First-principles data

At the DFT (r2SCAN) level, Co2RuSn3 (Pmma) shows a shear modulus of 66 GPa and a Young's modulus of 168 GPa.